Computed values

crystal & symmetry & theory & V/N [Å3/atom] \\
\hline
In3Ga2P2As3 & R3m & r2SCAN & 25.1 \\